r2SCAN with the gap of HSE06, with independent particles gives ordered Mg<sub>0.4</sub>Cd<sub>0.2</sub>Zn<sub>0.4</sub>Te (I-4m2) a max. principal optical refractive index extrapolated to zero photon energy of 2.52 and a WDD single-effective-oscillator energy E<sub>o</sub> of 5.0 eV.
r2SCAN gives Cd<sub>6</sub>Pd (110) (Cmcm) a vacuum work function of 4.0 eV.